{"compound": "4H-Ge", "space_group": "P6₃/mmc", "system": "under biaxial strain of +2.25% in the (0001) plane", "method": "PBE0", "remark": "doubtful: the step to a band edge, which was taken from another method's bands, may not hold here", "calculated smallest valence-to-conduction band gap at the same k-point [eV]": 0.657}
{"compound": "CdZn₂Te₃", "space_group": "P3m1", "system": "uniaxially strained by -1% along [1-100]", "method": "DFT-PBE", "lattice parameter a [Å]": 4.437, "lattice constant c [Å]": 11.02, "D_calc [g/cc]": 5.493, "⟨dNN⟩ [Å]": 2.700, "minimum first-shell coordination distance d_min of Cd [Å]": 2.806, "maximum first-shell bond length around cadmium [Å]": 2.846}